Q: What does r2SCAN meta-GGA give for Mg2Pd3Si (space group R-3m)?
A: The mean density of states in a window of roughly ±0.4 eV centred on E_F is 0.241 states/eV per atom.

Task: estimate the r2SCAN+rVV10 result for the (11-20) Mg2Zn3S4Te surface (space group R3m) (5.9 Å thick).
Answer: ionization energy 5.98 eV

Task: estimate the HSE06 hybrid DFT result for the (010) Fe2Zr3Si4 surface (space group C2/m) (7.8 Å thick).
Answer: net spin moment 0.53 Bohr magnetons per atom

Task: estimate the mBEEF result for CaYPd6 (space group P4/mmm).
Answer: mean density of states in a window of roughly ±0.4 eV centred on E_F 0.722 states/eV per atom

Q: What does DFT (PBEsol) give for the (010) HfTiSi surface (space group Pnma) (3.6 Å thick)?
A: The WF is 3.56 eV.

Q: What does HSE06 hybrid DFT give for the (100) In2GaPSb2 surface (space group I-4m2) (4.4 Å thick) (remark: doubtful: it includes the strain energy of another functional's geometry)?
A: The surface energy γ is 0.40 J m-2.

Q: What does MS-PBEl give for Ti2Pt9Ge (space group P4/mmm)?
A: The mean density of states in a window of roughly ±0.4 eV centred on E_F is 0.526 states/eV per atom.

Q: What does PET-MAD-S 1.6 (machine-learned potential) give for Ba3CaSn2Sb4 (space group C2)?
A: The polycrystalline transverse sound velocity is 1.641 km/s and the Debye temperature derived from elastic moduli is 167.0 K.